r2SCAN run on Ba3CaSn2RuO10 (001) surface in P-1, triclinic finished: work function = 2.71 eV